{"compound": "amorphous indium-zinc oxide (1:5 In:Zn)", "system": "Zn atom (bonded to 4 O; 3.32 Å from the defect) at an O vacancy (charge +2; the missing O was bonded to 4 Zn; nearest metals Zn at 2.2 Å, Zn at 2.2 Å, Zn at 2.3 Å, Zn at 2.6 Å and In at 2.9 Å)", "method": "LAK on r2SCAN geometries", "remark": "such values missed their lab check; a learned potential made the glass", "QCC C_Q for Zn-67 [MHz]": 28.5}